Calculated properties

1. monoclinic In6NPAs4 (Pm): MS2 (remark: doubtful: it includes the strain energy of another functional's geometry) formation enthalpy -0.10 eV/atom
2. La2ZnPtO6 (P21/c): GW (G0W0 from PBE) calculated bandgap energy 3.07 eV